{"compound": "orthorhombic cadmium orthosilicate", "space_group": "Fddd, #70", "system": "(111) surface, terminated by Cd over O, from the bulk band edges", "method": "DFT-HSE06", "E_vac − E_VBM [eV]": 6.3}
{"compound": "SnP2N4", "space_group": "Cmm2", "system": "(110) surface, ending in half a plane of Sn2N4 over 2 N, from the bulk band edges", "method": "DFT-HSE06", "E_vac − E_VBM [eV]": 6.8}
{"compound": "rhombohedral InCrF₆", "space_group": "R-3, #148", "system": "(10-14) surface, terminated by F over F and InCrF₂, from the bulk band edges", "method": "r2SCAN+U", "E_vac − E_VBM [eV]": 9.0}
{"compound": "tetragonal Ba₂CuGe₂O₇", "space_group": "P-42₁m, #113", "system": "(201) surface, terminated by O over O, O, O, Ge, Ge and Ba₂O, from the bulk band edges", "method": "DFT-HSE06", "E_vac − E_VBM [eV]": 7.6}
{"compound": "orthorhombic scandium vanadate", "space_group": "Cmcm, #63", "system": "(010) surface, terminated by half a plane of Sc over 2 O, from the bulk band edges", "method": "DFT-r2SCAN", "E_vac − E_VBM [eV]": 8.9}
{"compound": "weberite-type Gd₃NbO₇", "space_group": "C222₁, #20", "system": "(011) surface, terminated by O over O and O, from the bulk band edges", "method": "DFT-HSE06", "E_vac − E_VBM [eV]": 7.0}
{"compound": "GdO2", "space_group": "C2/m", "system": "(11-1) surface, ending in O over O and Gd, from the bulk band edges", "method": "DFT-HSE06", "E_vac − E_VBM [eV]": 6.6}
{"compound": "rhombohedral ZnCrF₆", "space_group": "R-3, #148", "system": "(01-12) surface, terminated by F over 2 F, from the bulk band edges", "method": "r2SCAN+U", "E_vac − E_VBM [eV]": 9.0}
{"compound": "BaSc2(SeO3)4", "space_group": "P-1", "system": "(001) surface, ending in half a plane of BaSc over 2 O, from the bulk band edges", "method": "DFT-HSE06", "E_vac − E_VBM [eV]": 6.5}
{"compound": "orthorhombic Rb₅GeP₃", "space_group": "Pnma, #62", "system": "(100) surface, terminated by Rb over Rb and P, from the bulk band edges", "method": "r2SCAN+rVV10", "E_vac − E_VBM [eV]": 2.5}
{"compound": "orthorhombic molybdenum(VI) oxide", "space_group": "Cmcm, #63", "system": "(111) surface, terminated by half a plane of O over O and O, from the bulk band edges", "method": "DFT-r2SCAN", "E_vac − E_VBM [eV]": 8.2, "expt.": "MoO3 (Pnma): ionisation energy = 9.5 eV"}
{"compound": "orthorhombic Ho₃GaO₆", "space_group": "Cmc2₁, #36", "system": "(100) surface, terminated by half a plane of O over Ho, half a plane of O and HoGaO₂, from the bulk band edges", "method": "DFT-r2SCAN", "remark": "4f levels left out", "E_vac − E_VBM [eV]": 6.0}
{"compound": "monoclinic SrZrSi₂O₇", "space_group": "P2₁/c, #14", "system": "(100) surface, terminated by O over O and Si, from the bulk band edges", "method": "DFT-HSE06", "E_vac − E_VBM [eV]": 8.6}
{"compound": "monoclinic ordered CuAlTe₀.₅Se₁.₅", "space_group": "C2, #5", "system": "(001) surface, terminated by Cu over Te, from the bulk band edges", "method": "DFT-r2SCAN", "E_vac − E_VBM [eV]": 5.0}
{"compound": "rhombohedral ordered Hg₀.₅Cd₀.₅O", "space_group": "R-3m, #166", "system": "(10-14) surface, terminated by O over HgCd, from the bulk band edges", "method": "DFT-r2SCAN", "E_vac − E_VBM [eV]": 6.6}
{"compound": "rhombohedral SrHf₄(AsO₄)₆", "space_group": "R-3, #148", "system": "(01-12) surface, terminated by As over O, from the bulk band edges", "method": "DFT-HSE06", "E_vac − E_VBM [eV]": 8.9}